DFT results

Crystal; Case; Method; Equilibrium length of the product's new Ge-F bond [Å]; Equilibrium length of the product's new Ge-H bond [Å]
H-terminated Ge(110) (one H per surface Ge atom); etch step (*Ge)(*GeH)2GeCl + HF(g) → (*Ge)(*GeH)GeClF + *GeH2 (HF breaking the Ge-Ge chain bond), 1.36 nm² cell; r²SCAN+rVV10; 1.78; 1.56